Compound, Case, Theory, Ti effective coordination number, Average bond length of Ti [Å], Hf effective coordination number, Average bond length of Hf [Å], Zr effective coordination number, Average bond length of Zr [Å]
polar Pca2₁ phase of Hf0.75Zr0.25O2 with 3.12 cat.% Ti, "stress-free, one quasi-random Hf23Zr8TiO64 cell", r2SCAN+rVV10, 6.1, 2.027, 6.8, 2.131, 6.8, 2.143